formula; space group; case; theory; cell length a [Å]; c-axis lattice parameter [Å]; mean dopant–neighbour distance over the 11 closest atoms [Å]; relative change in volume per atom [%]
MgZrPd; P31m, no. 157; Nb replacing Zr, 1/9 substitution; r2SCAN meta-GGA; 7.442; 3.513; 2.977; -1.123